Within DFT (r2SCAN), CaBrCl [P2/m] (1 + 1 superlattice) is found to have a mean distance from Cl to its 3 nearest neighbours of 2.754 Å and a mean distance from Br to its 3 nearest neighbours of 2.893 Å.